First-principles data

- cubic gallium arsenide, sodium incorporated on the gallium sublattice, charge -1, spin 1/2, about C3v symmetry, nucleus: Na with 4 As at 2.65 to 2.68 Å, part of the defect, 2.68 Å from the atom with the most spin: PBEsol on HSE06 geometries quadrupole coupling eQVzz/h of ²³Na 0.32 MHz, net spin on the atom (in its Voronoi cell) 0.051 electrons
- quartz (silica) in P3_221, defect pair of carbon incorporated on the oxygen sublattice and interstitial sodium, charge 0, spin 1/2, about C1 symmetry, nucleus: Na with 4 O at 2.07 to 2.34 Å, part of the defect, 4.84 Å from the atom with the most spin: HSE06 quadrupole coupling eQVzz/h of ²³Na -7.16 MHz, field-gradient asymmetry η 0.71, net spin on the atom (in its Voronoi cell) 0.000 electrons